Compound; Space group; Functional; Formation energy [eV/atom]
K2Cu2ThS4; C2/m; HSE06; -1.4
hexagonal NiCu8Ge3; P63; r2SCAN; 0.0
CsSeS; P-1; r²SCAN+rVV10; -0.8
rhombohedral BiAl(BO3)2; R-3; HSE06; -2.3